DFT results

Crystal; Symmetry; System; Theory; Result
HfGeO₄; P4̄2₁m; (100) face, 9.2 Å thick; rSCAN; electron affinity 4.03 eV
Au5Sn; R32; Zr substituting for Sn, 1 in 4; HSE06; density of states within about 0.4 eV of the Fermi level 0.273 states/eV per atom
PtNi₆; R3̄m; (112̄0) face, 5.1 Å thick; EAM (force field); surface energy 2.17 J/m2
Ti3VO8; Immm; (001) surface, 9.7 Å film; PBEsol; work function 5.20 eV
MgZrZn2; -; (110) film, about 12 Å thick, with Li for the outermost Mg; PBEsol; work function 4.24 eV
Ti8AlSb2; C2/m; -; PBEsol; lowest optical phonon at the zone centre (negative if imaginary) 92.37 cm⁻¹
Cd₅SeTe₄; Imm2; (010) face, 11.3 Å thick; r2SCAN; ionization potential 5.54 eV
CoNiSi2; P21; (100) surface, 4.4 Å film; r2SCAN; density of states within about 0.2 eV of the Fermi level 0.509 states/eV per atom